First-principles data

Crystal & Symmetry & Case & Theory & Remark & Result \\
\hline
intermetallic PdAg$_{5}$ & Cmmm, No. 65 & +2.4% (100) biaxial strain & r²SCAN & - & a 3.959 Å; unit-cell parameter b 12.40 Å; cell parameter along the c axis 4.163 Å; theoretical density 10.49 g/cm^3; mean nearest-neighbour (NN) spacing 2.846 Å; distance from palladium to the closest atom in its first coordination shell 2.848 Å \\
ZnSn2 & Fm-3m & - & PET-OMat-S (machine-learned potential) & - & minimum optical phonon frequency ω$_{min}$ at the Γ point (imaginary modes negative) 64.62 1/cm \\
Ni6GeAs & P4/mmm & on the lattice of Ni6SnAs & GGA-PBEsol & - & DOS within ~0.2 eV of E$_{F}$ 0.686 states/eV per atom \\
Ba$_{3}$InO (barium indium oxide) & Pm$\bar{3}$m, No. 221 & +1% (001) biaxial strain & rev-vdW-DF2 & - & DOS within ~0.2 eV of E$_{F}$ 0.975 states/eV per atom \\
intermetallic LaPdGa$_{5}$ & P4/mmm, No. 123 & - & PET-OMAD-S (machine-learned potential) & - & c$_{44}$ 41.81 GPa; Poisson's ratio from the Hill-averaged bulk and shear moduli 0.285; longitudinal acoustic velocity (polycrystalline average) 4.211 km s⁻¹; transverse wave speed c$_{T}$ in a polycrystalline solid 2.309 km s⁻¹; Debye temperature Θ$_{D}$ from the average sound velocity 287.0 K \\
KInO$_{2}$ (potassium indium oxide) & R$\bar{3}$m, No. 166 & - & GGA-PBEsol & - & calculated bandgap energy 2.21 eV \\
Co$_{2}$STe & P$\bar{4}$m2, No. 115 & - & SCAN & doubtful: the cell isn't fully relaxed & DOS within ~0.2 eV of E$_{F}$ 0.705 states/eV per atom; average v$_{F}$ 2.918 10⁵ m/s \\
intermetallic BaPdNiGa & R3m, No. 160 & - & GGA-PBEsol & - & heat of formation -0.47 eV atom⁻¹ \\